Calculated properties

amorphous Si3N4 with 4.3 NH2 and 4.3 NH per nm², reaction N-H* + Hf(MeCp)2Me(OMe) → N-Hf(MeCp)2Me* + MeOH (Hf(MeCp)2Me(OMe) = methoxo(methyl)bis(methylcyclopentadienyl)hafnium) at a full inhibitor layer of acetic acid (bound by AcOH + NH2* → C2H3O2* + NH3; 4.3 per nm²), less one molecule per cell,, 1.16 nm² cell, gas at 10 Pa by transition-state theory on rev-vdW-DF2//r2SCAN+rVV10 (remark: not checked against measurements; a spectator ligand has slipped on or left its metal; its edge-sharing tetrahedra may be unusually reactive; one patch of a glass that a learned potential made; the slab has a lower form; with estimated vibrations) -> log k (base 10, k in s⁻¹) for the surface reaction from the adsorbed state at 250 °C -13.9
amorphous HfO₂ surface with an OH density of 6.7 nm⁻², reaction O-H* + Hf(MeCp)2Me2 → O-Hf(MeCp)Me2* + MeCpH (Hf(MeCp)2Me2 = dimethylbis(methylcyclopentadienyl)hafnium) at a full inhibitor layer of (dimethylamino)trimethylsilane (bound by SiMe3(NMe2) + H* → SiC3H9* + C2H7N; 2.5 per nm²), supercell area 1.19 nm², p_gas = 10 Pa by transition-state theory on ωB97M-V//r2SCAN+rVV10 (remark: not checked against measurements; from a constrained structure, not a true saddle; one patch of a glass that a learned potential made; with estimated vibrations) -> log k (base 10, k in s⁻¹) for the surface reaction from the adsorbed state at 250 °C -25.6
bare Ru(0001) slab, reaction [C6H15O3Si]* + Hf(OtBu)4 → OtBu* + [C6H15O3Si]Hf(OtBu)3* (Hf(OtBu)4 = tetrakis(tert-butoxo)hafnium) at a full inhibitor layer of trimethoxy(propyl)silane (bound by Si(nPr)(OMe)3 → SiC6H15O3* + ½ H2; 1.9 per nm²), less one molecule per cell,, supercell area 1.57 nm², p_gas = 10 Pa by transition-state theory on optB88-vdW//r2SCAN+rVV10 (remark: not checked against measurements; an unconfirmed saddle; with estimated vibrations) -> log k (base 10, k in s⁻¹) for the surface reaction from the adsorbed state at 250 °C -9.3
bare W(110) slab, reaction Mo(NtBu)2(NMe2)2 → Mo(NtBu)(NMe2)2* + NtBu* (Mo(NtBu)2(NMe2)2 = bis(tert-butylimido)bis(dimethylamido)molybdenum) at a full inhibitor layer of ethanol (bound by EtOH → C2H5O* + ½ H2; 6.7 per nm²), supercell area 1.48 nm², p_gas = 10 Pa by transition-state theory on optB88-vdW//r2SCAN+rVV10 (remark: not checked against measurements; a structure isn't fully relaxed; from a constrained structure, not a true saddle; its electronic state is in doubt; the inhibitors move aside, over an unknown barrier; with estimated vibrations) -> log k (base 10, k in s⁻¹) for the surface reaction from the adsorbed state at 250 °C -63.3
clean TiN(100), reaction CF3C2H4SH → C3H4F3S* + H* (by C-H scission, with the H going to the surface's N), supercell area 1.16 nm², p_gas = 10 Pa by transition-state theory on rev-vdW-DF2//r2SCAN+rVV10 (remark: this method missed its lab check on sticking probabilities; with estimated vibrations) -> log k (base 10, k in s⁻¹) for the surface reaction from the adsorbed state at 250 °C 5.4
amorphous SiO₂ surface with an OH density of 4.1 nm⁻², reaction [C6H4N3]* + Ru(tmm)(CO)3 → [C6H4N3]Ru(tmm)(CO)2* + CO (Ru(tmm)(CO)3 = tricarbonyl(trimethylenemethane)ruthenium) at a full inhibitor layer of benzotriazole (bound by benzotriazole + OH* → C6H4N3* + H2O; 2.1 per nm²), less one molecule per cell,, supercell area 1.45 nm², p_gas = 10 Pa by transition-state theory on HSE06-D3(BJ)//r2SCAN+rVV10 (remark: not checked against measurements; a lower path may exist; an unconfirmed saddle; one patch of a glass that a learned potential made; the reference layer relaxed to a lower form; the slab has a lower form; with estimated vibrations) -> log k (base 10, k in s⁻¹) for the surface reaction from the adsorbed state at 250 °C -7.8
bare Cu(111) slab, reaction [C4H4N]* + HfCp(NMe2)3 → NMe2* + [C4H4N]Hf(C5H5)(NMe2)2* (HfCp(NMe2)3 = (cyclopentadienyl)tris(dimethylamido)hafnium) at a full inhibitor layer of pyrrole (bound by pyrrole → C4H4N* + ½ H2; 4.0 per nm²), supercell area 1.48 nm², p_gas = 10 Pa by transition-state theory on rev-vdW-DF2//r2SCAN+rVV10 (remark: not checked against measurements; from a constrained structure, not a true saddle; with estimated vibrations) -> log k (base 10, k in s⁻¹) for the surface reaction from the adsorbed state at 250 °C -3.0
amorphous Al₂O₃ surface with an OH density of 7.2 nm⁻², reaction O-[C3H9Si]* + Hf(NMe2)4 → O-Hf(NMe2)3* + [C3H9Si]NMe2 (Hf(NMe2)4 = tetrakis(dimethylamido)hafnium) at a full inhibitor layer of (dimethylamino)trimethylsilane (bound by SiMe3(NMe2) + H* → SiC3H9* + C2H7N; 2.7 per nm²), supercell area 1.11 nm², p_gas = 10 Pa by transition-state theory on HSE06-D3(BJ)//r2SCAN+rVV10 (remark: not checked against measurements; from a constrained structure, not a true saddle; one patch of a glass that a learned potential made; the slab has a lower form; the true top may be higher; with estimated vibrations) -> log k (base 10, k in s⁻¹) for the surface reaction from the adsorbed state at 250 °C -14.0
amorphous TiO2 with 4.1 OH per nm², reaction MoCl5 → MoCl4* + Cl* at a full inhibitor layer of ethanol (bound by EtOH + OH* → C2H5O* + H2O; 4.1 per nm²), less one molecule per cell,, 1.46 nm² cell, gas at 10 Pa by transition-state theory on optB88-vdW//r2SCAN+rVV10 (remark: not checked against measurements; from a constrained structure, not a true saddle; one patch of a glass that a learned potential made; the constraint may raise the top; with estimated vibrations) -> log k (base 10, k in s⁻¹) for the surface reaction from the adsorbed state at 400 °C 11.4
amorphous MoO₃, OH coverage 4.1 nm⁻² (native MoOx model), reaction Ru(tmm)(CO)3 → Ru(tmm)(CO)2* + CO (Ru(tmm)(CO)3 = tricarbonyl(trimethylenemethane)ruthenium) at a full inhibitor layer of acetic acid (bound by AcOH + OH* → C2H3O2* + H2O; 4.1 per nm²), less one molecule per cell,, supercell area 1.46 nm², p_gas = 10 Pa by transition-state theory on rev-vdW-DF2//r2SCAN+rVV10 (remark: not checked against measurements; a structure isn't fully relaxed; from a constrained structure, not a true saddle; one patch of a glass that a learned potential made; the reference layer relaxed to a lower form; with estimated vibrations) -> log k (base 10, k in s⁻¹) for the surface reaction from the adsorbed state at 250 °C -2.9
bare Mo(110) slab, reaction [C4H10O3P]* + Mo(PhEt)2 → [C4H10O3P]Mo(PhEt)* + PhEt (Mo(PhEt)2 = bis(ethylbenzene)molybdenum) at a full inhibitor layer of butylphosphonic acid (bound by BuPO3H2 → PC4H10O3* + ½ H2; 5.9 per nm²), less one molecule per cell,, supercell area 1.54 nm², p_gas = 10 Pa by transition-state theory on rev-vdW-DF2//r2SCAN+rVV10 (remark: not checked against measurements; from a constrained structure, not a true saddle; its electronic state is in doubt; the reference layer relaxed to a lower form; with estimated vibrations) -> log k (base 10, k in s⁻¹) for the surface reaction from the adsorbed state at 250 °C -38.1
hydroxylated monoclinic ZrO2(-111), with 4.5 bridging OH per nm², reaction HfCl4 → HfCl3* + Cl*, 1.33 nm² cell, gas at 10 Pa by transition-state theory on HSE06-D3(BJ)//r2SCAN+rVV10 (remark: r2SCAN+rVV10 missed its lab check on sticking probabilities; an unconfirmed saddle; includes a rearrangement of the surface; the saddle may be that of another motion; with estimated vibrations) -> log k (base 10, k in s⁻¹) for the surface reaction from the adsorbed state at 250 °C -0.3